Calculated properties

[Boltzmann transport with scattering in proportion to the density of states (r2SCAN's bands fitted to HSE06's, with spin-orbit coupling)] α-germanium monoselenide (space group Pnma), temperature: 900, bands: hse06, doping: 20: Seebeck coefficient α with DOS-proportional scattering at an n-type carrier density of 10²⁰ cm⁻³ and 900 K = -253 μV/K, Seebeck coefficient at 900 K and a hole concentration of 10²⁰ cm⁻³ (scattering rate proportional to the DOS) = 220 μV/K
[Boltzmann transport with scattering in proportion to the density of states (r2SCAN's bands fitted to HSE06's, with spin-orbit coupling)] InSbSe4 (space group P2/m), temperature: 900, bands: hse06, doping: 20: Seebeck coefficient α with DOS-proportional scattering at an n-type carrier density of 10²⁰ cm⁻³ and 900 K = -120 μV/K, Seebeck coefficient at 900 K and a hole concentration of 10²⁰ cm⁻³ (scattering rate proportional to the DOS) = -87 μV/K